Calculated properties

Ta2AlC (Cm) / HSE03 / calculated energy gap 0.00 eV; vs expt.: Ta2AlC (211 MAX phase, P63/mmc): band gap 0 eV (a metal, no gap)
Ta5Hg (P4/mmm) / TPSS / DOS within ~0.2 eV of E_F 1.106 states/eV per atom